- interstitial Fe near the interface of SiO2 on Si(001) (model 2), 1.5 Å into the Si from interface 1, bonded to 4 O at charge +2, bonded to 6 Si at charge -2, Fermi level at the VBM of Si, against bcc Fe: HISS (remark: one site in one model; includes a wider rearrangement of the stack; the defect moves or rebonds away from this site; its depth differs with its charge; a hybrid's energy for a metal is a doubtful reference; not checked against measurements) formation energy (charge +2) 0.03 eV
- monoclinic ZrO2 in P21/c, Mg on Zr's site next to interstitial H, charge 0, spin 1/2, about C1 symmetry, nucleus: Mg with 6 O at 2.05 to 2.35 Å and 1 H at 2.12 Å, part of the defect, 2.56 Å from the atom with the most spin: HSE06 (remark: this charge is never the stable one; the isotropic part lacks core polarization) principal ²⁵Mg hyperfine value (smallest in size) 1.46 MHz, principal ²⁵Mg hyperfine value (middle in size) 2.21 MHz, principal ²⁵Mg hyperfine value (largest in size) 2.22 MHz
- H at an interstitial site near the interface between the WS2 monolayer and its amorphous HfO2 overlayer, 0.4 Å inside 1L WS2 from interface #1, 1 O neighbours at charge +1, 1 Hf neighbours at charge -1: HSE06+D3(BJ) (remark: one site in one model; one charge is only metastable; its depth differs with its charge; this method missed its lab check) transition level above valence band of monolayer WS2 (+1/-1) 2.30 eV, transition level below conduction band of monolayer WS2 (+1/-1) -0.23 eV, transition level above valence band of amorphous HfO2 (+1/-1) 3.56 eV, transition level below conduction band of amorphous HfO2 (+1/-1) 1.99 eV
- monoclinic HfO2 in P21/c, Mg on Hf's site next to interstitial H, net spin 1 μB at charge 0 and 0 μB at charge -1: HISS (remark: one charge is never the lowest (negative U); from an extrapolated curve; such values missed their lab check) relaxation energy (charge 0, from the geometry of charge -1) 1.50 eV, Huang Rhys factor (charge 0, from the geometry of charge -1) 46
- CuAu-I ordered In0.5Ga0.5As, defect pair of an In-site vacancy and a Sn-for-In substitution (VIn–SnIn), chemically ordered alloy, most stable configuration at every charge state: DD-r2SCAN (remark: not checked against measurements) transition level above valence band (-1/-2) 0.47 eV, pressure coefficient of the transition level's height above the valence band (-1/-2) 6 meV/GPa, pressure coefficient of the transition level's depth below the conduction band (-1/-2) 94 meV/GPa
- amorphous In-Zn oxide (In:Zn = 1:2), O atom (bonded to 4 Zn at 1.95 to 2.10 Å), defect-free, quenched sample 6: HSE06 on r2SCAN geometries (remark: such values missed their lab check; a learned potential made the glass) quadrupole coupling C_Q of ¹⁷O 2.03 MHz
- clean Ta(110), N atom (in C2H5N; bonded to 2 C, and to 3 Ta of the surface) of reacted SiMe2(NMe2)2 (split into C4H12NSi (on Ta), C2H5N (on Ta) and H (on Ta)), adsorbed at an areal density of 0.81/nm²: r2SCAN on r2SCAN+rVV10 geometries (remark: other products may be lower) Bader charge of N (ground state) -1.32 e, Bader charge of N (with the core hole, counting its charge) -1.24 e, adsorbate's gain of Bader electrons with the core hole (which overstates the charge transfer) 0.62
- amorphous indium gallium oxide with an atomic In:Ga ratio of 1:5, O atom (bonded to 2 In and 1 Ga; 3.95 Å from the defect) at an O vacancy (charge 0; the missing O was bonded to 1 In and 2 Ga; nearest metals Ga at 1.4 Å, In at 1.7 Å, Ga at 2.6 Å, Ga at 3.5 Å and Ga at 3.5 Å): r²SCAN (remark: such values missed their lab check; a learned potential made the glass; includes a lasting rearrangement of the glass) quadrupole coupling C_Q of ¹⁷O 5.25 MHz, field-gradient asymmetry η 0.31
- bixbyite indium oxide, defect pair of a Zn-for-In substitution and a Hf-for-In substitution (ZnIn–HfIn), charge +1, spin 1/2, on the In site with 6 O at a mean 2.19 Å and the In site with 6 O at a mean 2.19 Å, about C1 symmetry, nucleus: Zn with 6 O at 2.06 to 2.31 Å, part of the defect, 2.08 Å from the atom with the most spin: DD-PBE0 on HSE06 geometries (remark: a lower, rearranged state exists) quadrupole coupling eQVzz/h of ⁶⁷Zn 9.33 MHz, net spin on the atom (in its Voronoi cell) 0.013 electrons
- oxygen vacancy with an added fluorine atom near the interface of orthorhombic Hf0.5Zr0.5O2(100) deposited on amorphous SiO2, offset 5.9 Å from interface no. 1 toward the interior of the orthorhombic Hf0.5Zr0.5O2: r²SCAN (remark: one site in one model; not checked against measurements) passivation reaction energy (negative if exothermic) exchanging atoms with F2 molecules (Fermi level at mid-gap of orthorhombic Hf0.5Zr0.5O2) -5.77 eV, passivation reaction energy (negative if exothermic) from HF, releasing 1/2 H2 (Fermi level at mid-gap of orthorhombic Hf0.5Zr0.5O2) -2.95 eV
- wurtzite GaN with Be on 25% of the cation sites and Ge on 25% of the cation sites, stress-free, one quasi-random Ga24Be12Ge12N48 cell: r2SCAN+rVV10 (remark: not checked against measurements) electromechanical coupling kt² 0.7 %
- a-SiO2 (4.1 F/nm²), etch step (*O)SiF3 + HF(g) → *OH + SiF4(g) (HF breaking the last Si-O back bond; once the site has reacted with 2 HF), at the silicon atom originally bound to fluorine at 1.56, 1.57 and 1.57 Å and to oxygen at 1.60 Å, with the 1.60 Å bond being cleaved, 1.45 nm² slab model: transition-state theory on HSE06-D3(BJ)//r2SCAN+rVV10 with a CCSD(T) cluster correction (remark: r2SCAN+rVV10 missed its lab check on barriers; one patch of a glass that a learned potential made; one site of one small amorphous model; the surface is metastable, as it has a lower form) log10 of the rate of crossing the barrier in s⁻¹ (from the gas at 1 Torr, per free site, 25 °C) -13.8, log10 of the rate of crossing the barrier in s⁻¹ (from the gas at 1 Torr, per free site, 250 °C) -7.0, log10 of the rate of crossing the barrier in s⁻¹ (from the gas at 1 Torr, per free site, 600 °C) -3.3, log10 of the rate constant of crossing the barrier in s⁻¹ (from the adsorbed state, 25 °C) -9.2, log10 of the rate constant of crossing the barrier in s⁻¹ (from the adsorbed state, 250 °C) -0.4, log10 of the rate constant of crossing the barrier in s⁻¹ (from the adsorbed state, 600 °C) 4.3
- reactant complex of the gas-phase ligand exchange Zr(N(CH3)2)4 + Al(CH3)3 → Zr(N(CH3)2)3(CH3) + Al(N(CH3)2)(CH3)2, singlet spin state: PBE0-D3(BJ)//ωB97X-D3(BJ) (remark: not checked against measurements) enthalpy at 298 K relative to the separated reactants -120.2 kJ/mol
- rhodium aluminide in Pm-3m, Os-for-Rh substitution (OsRh): RPBE on r2SCAN geometries (remark: not checked against measurements) solution energy (against bulk Os and bulk Rh) 1.01 eV
- 3C-silicon carbide, Ag-for-Si substitution (AgSi), 3C polytype, charge -1, spin 1, about C3v symmetry, nucleus: C with 3 Si at 1.81 Å and 1 Ag at 2.12 Å, 3.52 Å from the atom with the most spin: HSE06 principal ¹³C hyperfine value (smallest in size) -2.15 MHz, principal ¹³C hyperfine value (middle in size) -2.15 MHz, principal ¹³C hyperfine value (largest in size) -4.99 MHz, core-polarization part of the isotropic ¹³C hyperfine coupling -1.22 MHz
- ordered In0.25Al0.75P in P-43m, Cu-for-In substitution (CuIn), chemically ordered alloy: r²SCAN Bader charge of the Cu atom (defect charge -1) 0.37 e, Bader charge of the Cu atom (defect charge -2) 0.27 e
- In on P's site near the interface of Al2O3 on In-terminated InP(001), 7.8 Å into the InP from interface 2, the lower cation-terminated (001) face of InP against Al2O3, at a site bonded to 4 In: HSE06 (remark: one site in one model; a metastable level; includes a wider rearrangement of the stack; this method missed its lab check) transition level above valence band of InP (+3/+2) 0.09 eV, transition level below conduction band of InP (+3/+2) 1.23 eV, transition level above valence band of amorphous Al2O3 (+3/+2) 1.33 eV, transition level below conduction band of amorphous Al2O3 (+3/+2) 4.11 eV
- the reaction SiHCl3* → SiCl3* + H* on Si-terminated CoSi2(111) precovered with 3.6 CO per nm², 1.12 nm² cell: r2SCAN+rVV10//rev-vdW-DF2 (remark: the same calculation in rev-vdW-DF2 missed its lab check on clean surfaces' barriers) activation barrier from the adsorbed reactant 0.93 eV, energy of the transition state relative to the gas-phase reactant 0.44 eV, energy of the transition state less that on the clean surface, both relative to the gas 0.30 eV
- clean Rh(111), ordered monolayer of the alkyne C20H38 (R-C≡CH → RCC* + ½ H2, R = octadecyl), grafting density 4.02 molecules/nm², 1 per simulation cell: rev-vdW-DF2 (remark: this kind of calculation missed its lab check) monolayer thickness (from the uncoated surface's top atom to the molecules', not counting H) 17.8 Å
- gas-phase dissociation NiPr2⁺ (rearranged) → NiPr⁺ (rearranged) + iPr, parent molecule: diisopropylaminyl radical: ωB97M-V//ωB97X-D3(BJ) (remark: not checked against measurements) dissociation energy at 0 K 4.86 eV
- rutile germanium dioxide in P4_2/mnm, Mn-for-Ge substitution (MnGe): r2SCAN with HSE06 band edges (remark: this method missed its lab check on levels) zero phonon line (hole capture at charge -1) 3.20 eV, relaxation energy (hole capture at charge -1) 0.96 eV, mean phonon energy (hole capture at charge -1) 88 meV, lower bound on the Huang Rhys factor (hole capture at charge -1) 10.9, classical barrier to nonradiative capture (hole capture at charge -1) 1.32 eV, emission width at 300 K (hole capture at charge -1) 0.71 eV
- amorphous indium gallium oxide with an atomic In:Ga ratio of 2:1, In atom (bonded to 5 O and 1 H; to 6 O without the defect; 1.95 Å from the defect) at an O vacancy holding two H (charge 0; as two H on metals; the missing O was bonded to 4 In; nearest metals In at 2.2 Å, In at 2.2 Å, In at 2.3 Å, In at 2.4 Å and Ga at 3.7 Å): r²SCAN (remark: such values missed their lab check, which had only other elements; a learned potential made the glass) quadrupole coupling C_Q of ¹¹⁵In 229 MHz, field-gradient asymmetry η 0.71
- an In vacancy near the interface of Al2O3 on cation-terminated In0.5Ga0.5As(001), 9.3 Å into the In0.5Ga0.5As from interface 2, the lower cation-terminated (001) face of In0.5Ga0.5As against Al2O3, at a site bonded to 4 As: HSE06 (remark: one site in one model; the defect moves or rebonds away from this site; this method missed its lab check) transition level above valence band of amorphous Al2O3 (+1/-2) 2.31 eV, transition level below conduction band of amorphous Al2O3 (+1/-2) 3.13 eV
- an extra Rh atom in hydrogenated amorphous silicon nitride (SiN:H) with 20% H, charge 0, mean over cells: r²SCAN (remark: the glass is a bond-switching model) strain energy of the glass (at the transition state of migration) 1.39 eV
- Zn_Hf point defect close to the interface of amorphous HfO2 on amorphous InGaZn4O7, z = 1.1 Å into a-HfO2 (z = 0 at interface 2), bonding neighbors: 6 O: HSE06 (remark: one site in one model; a metastable level; not converged with the cell's size; this method missed its lab check; includes rebonding) vertical level above valence band of amorphous InGaZn4O7 (charge -1 to -2) 2.77 eV, relaxation energy after the vertical transition (charge -1 to -2) 1.55 eV, mass-weighted displacement ΔQ between the charge states (-1/-2) 4.4 amu^½ Å
- a-InGaZnO4 with 6.9 surface OH sites per nm², band of the O-H stretch of OH bonded to Al and In (one mode per cell) at the reacting site before the step O-H* + O-AlMe2* → (O)2AlMe* + CH4 (earlier: AlMe3 monomer binds at O-H and loses Me as CH4), cell area 1.2 nm²: r2SCAN+rVV10 (remark: such values missed their lab check in r2SCAN+rVV10; one small patch, and a learned potential made the glass; noisy force constants) harmonic wavenumber 3839 cm-1, anharmonic wavenumber (Morse estimate) 3653 cm-1, harmonic wavenumber with D in place of H 2796 cm-1
- In-Ga-Zn oxide (amorphous, 1:1:4 metal atomic ratio), O atom (bonded to 1 In, 1 Ga and 2 Zn at 1.89 to 2.14 Å), pristine, quenched model 5: HSE06 on r2SCAN geometries (remark: such values missed their lab check; a learned potential made the glass) quadrupole coupling C_Q of ¹⁷O 3.92 MHz
- hydroxyl-covered α-Al2O3(1-102) with terminal OH at 4.1/nm² and bridge-bonded OH at 4.1/nm², band of the bend of OH bonded to three Al (the highest in wavenumber of 4 such; 2 modes per cell) at the reacting site after the step O-H* + SiMe3(NMe2) → O-SiMe3* + HNMe2, cell area 1.2 nm²: r2SCAN+rVV10 (remark: such values missed their lab check in r2SCAN+rVV10; the product may have lower forms) harmonic wavenumber (intensity-weighted mean) 1223 cm-1, harmonic wavenumber with D in place of H 900 cm-1
- one added water molecule (whole or as two hydroxyls) in amorphous Ga-Zn oxide (Ga:Zn = 1:1), at a site beside a void where it rests at charge 0 as two hydroxyls, with O bonded to Ga at 1.92 Å, Zn at 2.12 Å, and O bonded to Zn at 2.07 Å, Zn at 2.13 Å, Zn at 2.20 Å, Fermi level at the conduction band minimum, against water vapour: DD-PBE0 (remark: a learned potential made the glass; not checked against measurements, and a related check on crystals missed; without dispersion; one site in one model; includes a lasting rearrangement of the glass) formation energy (charge 0) -1.30 eV
- C on Si's site near the interface of nitrided SiO2 on the polar faces of 4H-SiC, 0.9 Å into the amorphous SiO2 from interface 2, the C face, (000-1), of 4H-SiC against nitrided SiO2, at a site bonded to 1 C + 3 O: HSE06 (remark: one site in one model) net spin moment (charge state +2) 0.00 μB, length of the C atom's shortest bond, to O (charge state +2) 1.274 Å, intrinsic atomic orbital (IAO) charge of the C atom (charge state +2) 0.80 e
- surface step Co(CH2CHCH2)(CO)3* + O* → Co(CH2CHCH2)(CO)2* + CO2* on the (0001) face of cobalt: rev-vdW-DF2 (remark: this method puts whole depositions too far uphill; a ligand is bound by another atom than usual) reaction energy (each species adsorbed separately) 0.68 eV
- amorphous-phase Ga2O3, O atom (bonded to 3 Ga; 3.92 Å from the defect) at interstitial H (charge -1; as H on metal; nearest metals Ga at 1.6 Å, Ga at 2.0 Å, Ga at 3.1 Å, Ga at 3.6 Å and Ga at 3.6 Å): HSE06 on r2SCAN geometries (remark: such values missed their lab check; a learned potential made the glass; usually not the lowest form at this charge) quadrupole coupling C_Q of ¹⁷O 4.00 MHz